Crystal; Symmetry; Case; Theory; Remark; Impurity–vacancy binding energy (positive if attractive) [eV]
MoN; Pnma; Ca migration by the vacancy mechanism, on Mo's site, paired with a vacancy of Mo, axes b < c < a; DFT-r2SCAN; "not checked against measurements; the perfect host can distort, which makes this less sure; a structure wasn't relaxed in its final electronic state"; 0.76
titanium silicocarbide (Ti3SiC2); P63/mmc; vanadium diffusion via vacancies, occupying the Si lattice site, associated with a missing Si atom; optB86b-vdW on r²SCAN geometries; not checked against measurements; -0.04
titanium monosilicide (TiSi); Pnma; lithium diffusion via vacancies, replacing silicon, paired with a silicon vacancy, with b < c < a; RPBE on r²SCAN geometries; not checked against measurements; -0.03
titanium monocarbide (TiC); Fm-3m; scandium diffusion via vacancies, occupying the Ti lattice site, associated with a missing Ti atom; RPBE on r²SCAN geometries; not checked against measurements; 0.39
Sc-Al compound ScAl; Pm-3m; bismuth diffusion via vacancies, Bi substituting for Sc together with an Sc vacancy as the initial state, whose lowest-energy solute-vacancy complex places Bi on an Al site; DFT-r2SCAN; "not checked against measurements; may not be converged with the cell's size; the host rearranges differently round the pair and the lone vacancy"; 0.68
PtAl2; Fm-3m; Mg migration by the vacancy mechanism, on Al's site, paired with a vacancy of Al; optB86b-vdW on r²SCAN geometries; not checked against measurements; 0.07
titanium mononitride (TiN); Fm-3m; beryllium diffusion via vacancies, occupying the N lattice site, associated with a missing N atom; PBEsol on r²SCAN geometries; not checked against measurements; 0.04
titanium disilicide (TiSi2); Fddd; iridium diffusion via vacancies, starting from an Ir_Si–V_Si pair, whose minimum-energy arrangement puts Ir on the Ti sublattice, with a < b < c; DFT-r2SCAN; "not checked against measurements; the host rearranges differently round the pair and the lone vacancy"; 1.32
dinickel silicide (Ni2Si); Pnma; molybdenum diffusion via vacancies, substitutional on the Ni site, paired with a Ni vacancy, b < a < c setting; DFT-r2SCAN; not checked against measurements; 0.17
niobium diboride (NbB2); P6/mmm; germanium diffusion via vacancies, occupying the Nb lattice site, associated with a missing Nb atom; RPBE on r²SCAN geometries; not checked against measurements; 0.11
rhodium aluminide (RhAl); Pm-3m; zirconium diffusion via vacancies, occupying the Al lattice site, associated with a missing Al atom; RPBE on r²SCAN geometries; not checked against measurements; 0.12
TiAl3; I4/mmm; Sc migration by the vacancy mechanism, on Al's site, paired with a vacancy of Al; PBEsol on r²SCAN geometries; "not checked against measurements; the host rearranges differently round the pair and the lone vacancy; in the lowest pair an atom of Ti has filled the Al vacancy and left its own site empty"; 0.78
niobium(IV) carbide (NbC); Fm-3m; gold diffusion via vacancies, occupying the Nb lattice site, associated with a missing Nb atom; DFT-r2SCAN; "not checked against measurements; the host rearranges differently round the pair and the lone vacancy"; 1.09
nickel monoaluminide (NiAl); Pm-3m; zirconium diffusion via vacancies, Zr substituting for Ni together with an Ni vacancy as the initial state, whose lowest-energy solute-vacancy complex places Zr on an Al site; DFT-r2SCAN; "not checked against measurements; the host rearranges differently round the pair and the lone vacancy"; 0.40
vanadium aluminium carbide (V2AlC); P63/mmc; zinc diffusion via vacancies, occupying the Al lattice site, associated with a missing Al atom; PBEsol on r²SCAN geometries; not checked against measurements; -0.05
IrSi; Pnma; Ru migration by the vacancy mechanism, on Ir's site, paired with a vacancy of Ir, axes b < a < c; RPBE on r²SCAN geometries; not checked against measurements; 0.04
hafnium diboride (HfB2); P6/mmm; potassium diffusion via vacancies, occupying the Hf lattice site, associated with a missing Hf atom; DFT-r2SCAN; "not checked against measurements; may not be converged with the cell's size"; -0.58
ZrB2; P6/mmm; Sn migration by the vacancy mechanism, on Zr's site, paired with a vacancy of Zr; DFT-r2SCAN; "not checked against measurements; may not be converged with the cell's size"; 0.52
hafnium mononitride (HfN); Fm-3m; zirconium diffusion via vacancies, occupying the Hf lattice site, associated with a missing Hf atom; PBEsol on r²SCAN geometries; not checked against measurements; -0.01
tungsten silicide (WSi2); I4/mmm; niobium diffusion via vacancies, occupying the W lattice site, associated with a missing W atom; PBEsol on r²SCAN geometries; "not checked against measurements; may not be converged with the cell's size; a structure wasn't relaxed in its final electronic state"; 0.00
Os-Al compound OsAl; Pm-3m; iridium diffusion via vacancies, occupying the Al lattice site, associated with a missing Al atom; PBEsol on r²SCAN geometries; "not checked against measurements; in the lowest pair an atom of Os has filled the Al vacancy and left its own site empty"; 1.22
divanadium nitride (V2N); P-31m; bismuth diffusion via vacancies, occupying the V lattice site, associated with a missing V atom; RPBE on r²SCAN geometries; "not checked against measurements; the host rearranges differently round the pair and the lone vacancy"; 2.81
TaC; Fm-3m; Bi migration by the vacancy mechanism, on C's site, paired with a vacancy of C; optB86b-vdW on r²SCAN geometries; "not checked against measurements; may not be converged with the cell's size"; 0.54
VN; P-6m2; Sn migration by the vacancy mechanism, on N's site, paired with a vacancy of N; optB86b-vdW on r²SCAN geometries; "not checked against measurements; a structure wasn't relaxed in its final electronic state"; 0.76
ruthenium monosilicide (RuSi); Pm-3m; palladium diffusion via vacancies, occupying the Si lattice site, associated with a missing Si atom; optB86b-vdW on r²SCAN geometries; "not checked against measurements; may not be converged with the cell's size"; -0.11
molybdenum monocarbide (MoC); P-6m2; rhodium diffusion via vacancies, occupying the Mo lattice site, associated with a missing Mo atom; DFT-r2SCAN; not checked against measurements; 0.51